Simulation summary

At the DFT-PBEsol level, the (0001) surface plane of 1T-Li2MnO2 (15.7 Å thick layer) (remark: doubtful) shows an electron affinity of 1.3 eV.
According to DFT (r2SCAN), the (001) surface plane of Mg2ZnO3 [I4/mmm] (12.7 Å thick layer) has an electron affinity of 1.9 eV.
At the DFT-PBE level, a 2D sheet of SnPtSe2S2 shows an electron affinity of 4.7 eV.
At the PBE0@PBE level, a 2D sheet of BiSbI6 [P312] (layer number N = 1) shows an electron affinity of 3.4 eV.